Calculated properties

Task: estimate the hybrid DFT (HSE06) result for a Si dangling bond (backed by two C and one N) with Sb substituted for the Si, near the interface of nitrided SiO2 on 4H-SiC(11-20) (0.7 Å deep in the 4H-SiC, measured from interface 2) (remark: one site in one model).
Answer: net spin moment (charge state 0) 0.00 μB, length of the Sb atom's shortest bond, to N (charge state 0) 2.086 Å and intrinsic atomic orbital (IAO) charge of the Sb atom (charge state 0) 0.97 e